* MnFeNiGa in F-43m, (110) surface, 4.0 Å film: PBEsol surface energy σ 2.2 J m⁻²
* Mg2LaSnGe in I4mm, (100) surface, 6.6 Å film: LDA (remark: doubtful: it includes the strain energy of another functional's geometry) surface energy σ 1.1 J m⁻²
* TaRhP (010) surface in No. 62, 7.5 Å thick: rev-vdW-DF2 (remark: doubtful: it includes the strain energy of another functional's geometry) surface energy σ 2.4 J m⁻²
* AgCu3Ni2Sn2 (11-20) surface in No. 166, 10.7 Å thick: LDA (remark: doubtful: it includes the strain energy of another functional's geometry) surface energy σ 1.3 J m⁻²
* Zr3RhGa5 (10-10) surface in No. 189, 22.9 Å thick: HSE06 (remark: doubtful: it includes the strain energy of another functional's geometry) surface energy σ 1.6 J m⁻²
* HfZr2NbN4 (110) surface in No. 123, 11.2 Å thick: r²SCAN+D3(BJ)-ATM surface energy σ 1.7 J m⁻²
* Ti2PdCu2Zn2 (10-11) surface in No. 166, 3.6 Å thick: HSE06 (remark: doubtful: it includes the strain energy of another functional's geometry) surface energy σ 1.6 J m⁻²
* VNbO4 (110) surface in No. 15, 8.8 Å thick: HSE06 surface energy σ 1.1 J m⁻²
* HfIrSn (110) surface in No. 216, 4.5 Å thick: PBEsol surface energy σ 1.7 J m⁻²
* ordered Sr0.8Ca0.2Te (110) surface in No. 139, 6.6 Å thick: r2SCAN surface energy σ 0.3 J m⁻²
* ScNbCo2Sb2 (100) surface in No. 31, 10.5 Å thick: r2SCAN surface energy σ 1.8 J m⁻²
* MoNi2Zn (110) surface in No. 123, 9.3 Å thick: r²SCAN+rVV10 surface energy σ 2.7 J m⁻²
* Zr6AlN (11-20) surface in No. 148, 4.2 Å thick: r2SCAN surface energy σ 1.8 J m⁻²
* AgCuGeSe3 (010) surface in No. 9, 18.1 Å thick: r²SCAN+D3(BJ) (remark: doubtful: it includes the strain energy of another functional's geometry) surface energy σ 0.5 J m⁻²
* TiMo11 (010) surface in No. 65, 13.2 Å thick: PBEsol surface energy σ 3.1 J m⁻²
* Mg2Au9 (001) surface in No. 12, 6.2 Å thick: PBEsol surface energy σ 1.3 J m⁻²
* Si3C in Cmcm, (001) surface, 10.0 Å film: HSE06 (remark: doubtful: it includes the strain energy of another functional's geometry) surface energy σ 1.6 J m⁻²
* TiPtGe2 (010) surface in No. 26, 6.4 Å thick: PBEsol surface energy σ 1.5 J m⁻²
* CsRb4Br5 in Immm, (100) surface, 9.8 Å film: LDA (remark: doubtful: it includes the strain energy of another functional's geometry) surface energy σ 0.3 J m⁻²
* Cs2BiF6 in Fm-3m, (110) surface, 9.9 Å film: r²SCAN+SOC (remark: doubtful: it includes the strain energy of another functional's geometry) surface energy σ 0.1 J m⁻²
* Zr2TaC2N (11-20) surface in No. 156, 9.7 Å thick: PBEsol surface energy σ 3.2 J m⁻²
* La3Bi2Se (10-10) surface in No. 164, 11.7 Å thick: PBEsol surface energy σ 1.3 J m⁻²
* Li4CaSb2 (10-11) surface in No. 166, 7.9 Å thick: PET-MAD-S 1.6 (machine-learned potential) surface energy σ 0.6 J m⁻²
* Sc2Si3 (100) surface in No. 43, 6.7 Å thick: r2SCAN surface energy σ 1.1 J m⁻²